Compound; Space group; Theory; Result; experiment
Mo2Nb2CN; P3m1; MACE-MPA-0 (machine-learned potential); formation energy -0.39 eV per atom; -
ordered Pd2CuIn0.5Ga0.5; I4/mmm; PET-OMat-S (machine-learned potential); volume 15.0 Å³ per atom; -
lanthanum fluoride (LaF3); P63/mmc; QSGW; "calculated smallest direct gap 12.80 eV; median energy of the optical transitions 18.42 eV"; LaF3 (P-3c1): band gap = 9.7 eV
Co2Pd2Fe; I4mm; EAM (force field); bulk modulus 181 GPa; -